At the ωB97X-D3(BJ) level, gaseous SnFBr2 (name: dibromofluorotin) shows a zero-point energy of 0.091 eV. At the r²SCAN ΔSCF on r²SCAN+rVV10 geometries level, a C atom (in C4H12NOSi; bonded to 2 H, N and C; one of 2 alike) of the adsorbed product of the step O-SiH2(NEt2)* + N2O → O-SiH(NEt2)(OH)* + N2 (earlier: SiH2(NEt2)2 binds at O-H and loses NEt2 as HNEt2) on silanol-terminated SiO2 (α-cristobalite, (101) face) with 4.9 single ≡Si–OH sites per nm² (coverage 0.61 per nm²) (remark: not checked against measurements; the product may have lower forms) shows a core-level C 1s binding-energy shift (relative to C bonded to 2 H, N and C in gaseous SiH2(NEt2)2) of -0.21 eV, an initial-state part of the C 1s shift (relative to C bonded to 2 H, N and C in gaseous SiH2(NEt2)2) of 0.39 eV and a final-state (screening) part of the C 1s shift (relative to C bonded to 2 H, N and C in gaseous SiH2(NEt2)2) of -0.60 eV.